DFT results

crystal & system & functional & remark & transition-state energy referenced to the vapour-phase reactant [eV] \\
\hline
IrH(CO)4* dissociation to Ir(CO)4* + H* on NH/Ir(111) with 5.8 NH species/nm² & lateral cell area: 1.03 nm² & optB88-vdW//rev-vdW-DF2 & the same calculation in rev-vdW-DF2 missed its lab check on clean surfaces' barriers; the layer rearranges into a higher form than its reference, and a lower one may exist & -2.53 \\
reaction Rh(EtCp)(cod)* → Rh(EtCp)* + cod* on Rh(111) precovered with 5.7 CO per nm² & 1.57 nm² cell, cod: 1,5-cyclooctadiene & rev-vdW-DF2 & this method missed its lab check on clean surfaces' barriers; the barrier may be too high, as the path starts above the reactants' lowest state; any barrier to entering the layer is left out; DFT didn't follow the whole path & -0.55 \\
the reaction RuOF4* → RuOF3* + F* on Ru(0001) precovered with 23.6 B per nm² & 1.02 nm² cell & r2SCAN+rVV10//rev-vdW-DF2 & the same calculation in rev-vdW-DF2 missed its lab check on clean surfaces' barriers; the layer has a lower arrangement that the search missed; the search may have missed a lower arrangement of the layer & -5.02 \\
dissociation of adsorbed (CH3)3CNH2 into adsorbed CH3C(CH2)(CH3)NH2 and H on Br-precovered Mo(110) (5.3 Br atoms per nm²) & lateral cell area: 1.12 nm² & RPBE//rev-vdW-DF2 & the layer rearranges into a higher form than its reference, and a lower one may exist; any barrier to entering the layer is left out & 1.57 \\